Q: What does hybrid DFT (HSE06) give for Si incorporated on the Hf sublattice complexed with Ti incorporated on the Hf sublattice (Si$_{\mathrm{Hf}}$–Ti$_{\mathrm{Hf}}$) in o-HfO$_{2}$ (space group Pca2$_{1}$, orthorhombic) (remark: another spin is within 0.1 eV)?
A: The total magnetic moment in charge state -2 is 0 μ_B and the total magnetic moment in charge state -3 is 1 μ_B.